With HSE06 + one-dimensional multiphonon theory, we obtain for a C substitutional on Si paired with interstitial H (C_Si–H_i) in zinc blende Si0.5Ge0.5 (chemically ordered alloy, total spin moment of 1 μ_B in the 0 charge state and 0 μ_B in the -1 charge state, with the -1 state in a metastable geometry) (remark: the same atoms are lower as another defect; such values missed their lab check badly, and real capture can be far faster) a direct multiphonon capture cross-section at 300 K (electron capture at charge 0) of 5.6e-14 cm², a direct multiphonon capture cross-section at 150 K (electron capture at charge 0) of 9.1e-14 cm², a direct multiphonon capture cross-section at 450 K (electron capture at charge 0) of 3.9e-14 cm², a direct multiphonon capture coefficient at 300 K (electron capture at charge 0) of 1.1e-06 cm³/s and an activation energy of the capture cross-section near 300 K (electron capture at charge 0) of -0.02 eV. Calculations on an O vacancy (V_O) in tetragonal SnO (spin magnetic moments of 0 and 1 μB in charge states +2 and +1, respectively) with HSE06 + one-dimensional multiphonon theory (remark: one charge is never the lowest (negative U); the carrier changes its orbital on the way; from an extrapolated curve; near or past the s-wave limit, so it only shows fast capture; such values missed their lab check badly, and real capture can be far faster) yield a direct multiphonon capture cross-section at 300 K (electron capture at charge +2) of 1.5e-13 cm², a direct multiphonon capture cross-section at 150 K (electron capture at charge +2) of 1.2e-13 cm², a direct multiphonon capture cross-section at 450 K (electron capture at charge +2) of 1.4e-13 cm², a direct multiphonon capture coefficient at 300 K (electron capture at charge +2) of 3.1e-06 cm³/s and an activation energy of the capture cross-section near 300 K (electron capture at charge +2) of 0.00 eV.